Calculated properties

Compound	Space group	Functional	Bulk modulus [GPa]
Nb2Fe3Zn	P63/mmc	r2SCAN meta-GGA	167
rhombohedral Ba3In(BO3)3	R-3	r2SCAN meta-GGA	87
tetragonal Ca2PdCu4Ga3	P-4m2	r2SCAN meta-GGA	82
6H-Ba3ErRu2O9	-	r2SCAN meta-GGA	134
orthorhombic ErPtSi	Pnma	r2SCAN meta-GGA	148
orthorhombic Fe3B4	Immm	r2SCAN meta-GGA	265
Zr2Cu2Ga3	Cmcm	r2SCAN meta-GGA	130
C4H13Cl2N5O2	C2/c	r2SCAN+rVV10	17
monoclinic CoRh6Pt	C2/m	r2SCAN meta-GGA	261
orthorhombic CaZnGa2	Cmcm	r2SCAN meta-GGA	59
trigonal Hf2TiAs3	P-3m1	r2SCAN meta-GGA	116
tetragonal TiW4Si10	I4/mmm	r2SCAN meta-GGA	214
rhombohedral ZnSn(SO4)2	R-3	r2SCAN meta-GGA	71
tetragonal YNiZnGe2	I-4m2	r2SCAN meta-GGA	111
tetragonal Ba2Au4Zn3In	P-4m2	r2SCAN meta-GGA	64
SbBO4	I41/amd	r2SCAN meta-GGA	242